Relaxed structures from a DFT study of Ca on Hf's site next to Ta on Hf's site in HfO2 (P21/c)

They can include metastable forms, forms that only their symmetry keeps from distorting, and reference structures, such as a clean host or a free molecule. Many lattices were held, and may come from another functional. Learned potentials proposed many of the starting structures, and made any amorphous part.

A supercell with the defect (1 Ca, 46 Hf, 96 O and 1 Ta atoms, net moment 1 μB), relaxed in HSE06:
144
Lattice="-4.2489 10.3633 -5.2169 4.2489 10.3633 5.2169 11.0918 -5.1816 -5.2374" pbc="T T T"
Ca 7.751 5.347 -8.928
O 6.074 6.584 -7.86
O 6.566 3.75 -7.689
O 6.692 9.053 -7.734
O 8.498 11.236 -7.074
O 8.488 0.871 -7.045
O 3.345 6.026 -7.03
O 8.51 6.064 -6.896
Hf 5.107 4.972 -6.767
Hf 5.096 10.137 -6.763
Hf 7.289 2.363 -6.316
Hf 7.29 7.54 -6.31
Hf 2.22 7.552 -6.333
O 9.018 -1.706 -6.034
O 3.904 3.467 -6.012
O 9.021 3.454 -6.04
O -1.208 8.63 -6.035
O 3.921 8.63 -6.037
O 9.025 8.662 -6.03
O 10.839 -3.855 -5.421
O 0.648 6.415 -5.362
O 5.733 11.621 -5.352
O 5.737 1.254 -5.341
O 10.851 1.252 -5.349
O 5.731 6.428 -5.296
O 10.882 6.46 -5.325
O 10.855 11.58 -5.346
O 0.597 11.653 -5.329
O 6.223 3.924 -5.093
O 1.12 9.11 -5.139
O 6.206 9.112 -5.116
O 8.046 1.719 -4.414
O 2.922 6.906 -4.417
O 8.027 6.938 -4.381
O 2.928 12.083 -4.436
O 8.047 12.067 -4.446
O -2.042 12.216 -4.419
Hf -0.405 7.869 -4.234
Hf 4.655 13.165 -4.158
Hf 9.763 13.174 -4.152
Hf 9.795 -2.415 -4.137
Hf 4.659 2.805 -4.149
Hf 9.753 2.809 -4.143
Hf 4.646 7.99 -4.142
Hf 9.754 7.997 -4.143
Ta -0.485 13.208 -4.145
Hf 6.888 0.202 -3.703
Hf 11.966 0.216 -3.716
Hf 1.786 5.374 -3.692
Hf 6.868 5.407 -3.697
Hf 12.002 5.404 -3.689
Hf 1.733 10.607 -3.722
Hf 6.869 10.581 -3.709
Hf 11.985 10.572 -3.707
Hf 6.879 15.757 -3.709
O 8.607 -0.88 -3.423
O 3.487 4.305 -3.398
O 8.596 4.329 -3.436
O -1.25 9.512 -3.372
O 3.442 9.495 -3.427
O 8.586 9.497 -3.418
O 3.471 14.672 -3.431
O 8.579 14.673 -3.431
O 0.178 11.809 -2.765
O 5.315 1.329 -2.727
O 10.425 1.332 -2.748
O 0.225 6.52 -2.731
O 5.298 6.524 -2.712
O 10.418 6.515 -2.735
O 5.295 11.691 -2.744
O 10.419 11.652 -2.748
O 5.301 16.877 -2.742
O 5.791 -1.343 -2.518
O 0.685 3.84 -2.491
O 10.887 3.844 -2.511
O 5.789 3.851 -2.482
O 5.763 9.031 -2.511
O 10.904 9.022 -2.518
O 0.637 9.089 -2.503
O 0.653 14.227 -2.51
O 5.779 14.198 -2.515
O 2.501 0.865 -1.799
O 7.615 0.856 -1.812
O 2.506 6.041 -1.8
O 7.602 6.043 -1.797
O 12.733 6.059 -1.827
O 2.461 11.228 -1.826
O 7.612 11.235 -1.823
O 2.494 16.396 -1.8
Hf 4.202 10.156 -1.551
Hf 4.223 15.315 -1.557
Hf 4.217 -0.217 -1.541
Hf -0.902 4.949 -1.522
Hf 4.241 4.985 -1.529
Hf 9.333 4.972 -1.539
Hf 9.336 10.15 -1.546
Hf -0.89 15.331 -1.503
Hf -0.934 10.2 -1.408
Hf 1.328 2.372 -1.082
Hf 6.448 2.366 -1.102
Hf 11.558 2.375 -1.102
Hf 1.325 7.534 -1.063
Hf 6.443 7.565 -1.09
Hf 11.562 7.558 -1.093
Hf 6.452 12.74 -1.093
Hf 1.337 12.76 -1.08
Hf 1.29 17.939 -1.094
O 3.099 3.461 -0.786
O 8.151 3.459 -0.823
O 13.216 3.492 -0.816
O 8.155 8.644 -0.816
O 3.016 8.653 -0.812
O 3.057 13.815 -0.819
O 4.883 6.434 -0.109
O 9.987 6.441 -0.13
O 4.876 11.619 -0.138
O 0.175 19.37 0.011
O 0.263 3.933 0.116
O 5.318 3.905 0.15
O 10.453 3.925 0.097
O 0.237 9.108 0.132
O 5.337 9.11 0.089
O 10.468 9.109 0.092
O 0.257 14.28 0.114
O 5.357 14.286 0.106
O 2.076 6.885 0.781
O 7.176 6.919 0.806
O 12.295 6.903 0.787
O 2.09 12.079 0.795
O 7.184 12.085 0.796
O 2.058 17.299 0.813
Hf 3.789 8 1.075
Hf 8.907 7.989 1.067
Hf 3.802 13.162 1.076
Hf 6.014 5.415 1.537
Hf 6.009 10.578 1.51
O 2.667 4.298 1.761
O 2.612 9.481 1.817
O 7.734 9.5 1.798
O 2.634 14.684 1.796
O 4.436 6.533 2.495
O 4.462 11.694 2.467
O 4.936 9.037 2.684
Hf 3.369 10.147 3.707
